Simulation summary

Crystal & Symmetry & Functional & Remark & Formation energy referenced to the F4̄3m phases of BP and AlP [meV per atom] \\
\hline
tetragonal AlBP₂ & P4̄m2, no. 115 & PBE+rVV10L & doubtful: the cell and its end members may not have kept one structure & 261.4 \\
Al3BP4 & P-43m & r²SCAN & - & 173.1 \\